aqueous-phase conversion of [Y(H2O)8]³⁺ to [Y(C2H4NO2)(H2O)6]²⁺ by uptake of C2H4NO2⁻ and loss of 2 H2O, ligand, in any protonation state: glycinate; ωB97M-V/SMD//B3LYP-D4 with 12 explicit outer waters (remark: this method missed its lab check; the method's mean absolute error on like measurements is 1.8 log units); base-10 logarithm of the binding constant K at 25 °C 5.0; Δ_rG° at 25 °C -28.5 kJ mol⁻¹